Simulation summary

alpha-TeO2 [P41212], element: O by harmonic phonons in HSE06 (as a correction to r²SCAN's) -> one-dimensional root-mean-square displacement of oxygen at 0 K (HSE06) 0.0633 angstrom, one-dimensional root-mean-square displacement of oxygen at 298 K (HSE06) 0.116 angstrom